r2SCAN ΔSCF on r2SCAN+rVV10 geometries gives a Ta atom (bonded to 5 O, and to O of the surface) of intact adsorbed Ta(OEt)5 on α-cristobalite SiO2(101) with 4.9 single silanols per nm² (coverage 0.61 per nm²) (remark: its lab check passed, but had no case like this; its calibration, in a metal, may not carry over; less sure for a transition metal in a compound) a Ta 4f7/2 core-electron binding energy (CEBE) from the adsorbate-free substrate's vacuum level on a scale anchored to one measured line of 31.43 eV.
r2SCAN gives the W$_\text{Hf}$-v$_\text{Hf}$ complex in ordered Hf$_{0.5}$Zr$_{0.5}$O$_2$ [Pc, #7] (ordered alloy, ground-state structure in each charge state) (remark: not checked against measurements) a (2-/3-) charge transition level above the VBM of 3.13 eV, a shift per unit pressure of the (-2/-3) defect level measured from the valence band edge, E$_T$ − E$_V$ of 13 meV/GPa and a ∂(E$_{CBM}$ − ε(-2/-3))/∂P of 0 meV/GPa.
rev-vdW-DF2//r2SCAN+rVV10 predicts that the etch step *WOF3 + *F → WOF4(g) (the W is an adatom, and takes F from the terrace) on W(110) with a terrace F coverage of 3.5 nm⁻² (1.13 nm^2 surface supercell) (remark: not checked against measurements) has a ΔE$_{rxn}$ (to separated products) of 3.72 eV, an E$_{rxn}$ to the adsorbed product state of 0.73 eV and a product desorption energy of 2.99 eV.
r2SCAN + T-matrix and Boltzmann transport predicts that Y on Al's site in wurtzite AlN [P63mc] (neutral, 1e20 defects/cm³) (remark: this method missed its lab check) has a lattice thermal conductivity perpendicular to the c axis at 300 K of 134 W/(m K) and a lattice thermal conductivity along the c axis at 300 K of 132 W/(m K).
rev-vdW-DF2 gives HMe-amd adsorbed on Al/Co-terminated CoAl(110) (HMe-amd: N,N'-dimethylacetamidine) (remark: this method missed its lab check on binding energies) a ΔG of adsorption at 200 °C and a pressure of 10 Pa, harmonic adsorbate model of -0.26 eV, a ΔG of adsorption at 300 °C and a pressure of 10 Pa, harmonic adsorbate model of 0.07 eV and a ΔG of adsorption at 400 °C and a pressure of 10 Pa, harmonic adsorbate model of 0.39 eV.
ωB97M-V//ωB97X-D3(BJ) gives the splitting of VO(NH$_2$)⁺ in vacuum into neutral VO and the NH$_2$ cation (remark: not checked against measurements) an energy of dissociation at 0 K of 7.02 eV.
rev-vdW-DF2 predicts that the band of the twist of CH2 bonded to C and N (3 modes per cell) at the reacting site after the step N-H* + Hf(NEtMe)4 → N-Hf(NEtMe)3* + HNEtMe on β-Si$_3$N$_4$(0001) with NH$_2$ and NH coverages of 6.0 and 6.0 nm⁻² (supercell cross-section 1.5 nm²) (remark: not checked against measurements; the product may have lower forms) has an IR intensity per cell with the field normal to the surface of 2.7 km/mol.
r2SCAN+rVV10 predicts that the layered Ruddlesden-Popper perovskite Sr$_3$Ti$_2$O$_7$ ((001) film at +2% biaxial strain, space group Fmm2, the ideal Ruddlesden-Popper cell's axes a ≤ b) (remark: this method missed its lab check; functionals give different space groups; the cell is polar, so this may be a frozen ferroelectric's response; r2SCAN+rVV10 missed a lab check of how strain shifts anatase's soft mode) has an a-axis soft-mode frequency of 85 1/cm, a soft-mode frequency (E ∥ b) of 85 1/cm, a frequency of the soft mode polarized along c of 198 1/cm, an a-axis soft-mode contribution normalized to the a-axis ionic dielectric constant of 0.42, a relative contribution of the soft mode to the lattice dielectric constant along b of 0.42 and a fraction of the c-axis ionic permittivity due to the soft mode of 0.27.
ωB97M-V//ωB97X-D3(BJ) predicts that the gas-phase dissociative ionization e⁻ + SiH3(tBu) → SiH2(tBu)⁺ + H + 2 e⁻ (remark: not checked against measurements) has a thermochemical threshold E$_{th}$(0 K) of 10.70 eV.
HSE06 on r2SCAN geometries predicts that an O atom (of a hydroxyl; neighbours In at 2.13 Å (which has 5 O), In at 2.19 Å (6 O); H at 0.979 Å; 0.98 Å from the defect) at interstitial H (charge +1; as a hydroxyl; nearest metals Zn at 2.3 Å, In at 2.5 Å, In at 2.6 Å, Ga at 2.8 Å and Zn at 3.0 Å) in InGaZnO$_4$ in the amorphous state (remark: such values missed their lab check; a learned potential made the glass; the sign means little, as η is near 1) has a ¹⁷O QCC (C_Q) of 6.22 MHz and a quadrupolar asymmetry parameter η$_Q$ of 0.92.
DD-PBE0 on HSE06 geometries gives a vacancy of O next to interstitial H in monoclinic ZrO2 [P21/c] (charge -2, spin 1/2, on the O site with 4 Zr at a mean 2.21 Å, about C1 symmetry, nucleus: Zr with 6 O at 2.08 to 2.27 Å, 3.44 Å from the atom with the most spin) (remark: not checked against measurements) a quadrupole interaction constant eQV_zz/h for zirconium-91 of -37.4 MHz.
rev-vdW-DF2 gives Mo(NtBu)2(NMe2)2 adsorbed on bare Mo(110) (coverage 0.65 per nm², intact) (remark: at best metastable, as a reacted form is lower in r2SCAN+rVV10) a d(Mo_ads–Mo_surf), shortest of 2.66 Å.
transition-state theory with Eckart tunneling on PBE0-D3(BJ)//ωB97X-D3(BJ) predicts that the vapor-phase conversion of SiH$_3$N(CH$_3$)$_2$ and Al(CH$_3$)$_2$Cl into SiH$_2$ClN(CH$_3$)$_2$ and AlH(CH$_3$)$_2$ by exchange of ligands (remark: not checked against measurements) has a common logarithm of the high-pressure limiting rate coefficient in cm³ molecule⁻¹ s⁻¹ at 100 °C of -20.8, a common logarithm of the high-pressure limiting rate coefficient in cm³ molecule⁻¹ s⁻¹ at 200 °C of -19.7, a common logarithm of the high-pressure limiting rate coefficient in cm³ molecule⁻¹ s⁻¹ at 300 °C of -19.0 and a common logarithm of the high-pressure limiting rate coefficient in cm³ molecule⁻¹ s⁻¹ at 400 °C of -18.5.
HSE06 on r2SCAN+rVV10 geometries predicts that Y-doped polar orthorhombic Hf$_{0.5}$Zr$_{0.5}$O$_2$ (Pca2₁) with Y on 6.25% of cation sites and charge-compensating vacancies on 1.56% of O sites (Hf$_{15}$Zr$_{15}$Y$_2$O$_{63}$ SQS supercell, one configuration, matched to the polar phase's (001) plane at +3% biaxial strain, own lowest-energy orientation) (remark: not checked against measurements) has a highest occupied level relative to that of the polar Pca2_1 film, aligned at the anions of -0.02 eV and a conduction band minimum relative to that of the polar Pca21 film (aligned at the anions) of 0.06 eV.
ωB97M-V without VV10//ωB97X-D3(BJ) predicts that gaseous AuF2 (name: gold difluoride) has a permanent dipole moment (PDM) of 0.02 D.
ωB97X-D3(BJ) gives gaseous AlMe(O2CH)⁻ (singlet, rearranged, anion of: (formato)(methyl)aluminium) a shortest Al–C distance of 2.028 Å and a shortest Al–O distance of 1.875 Å.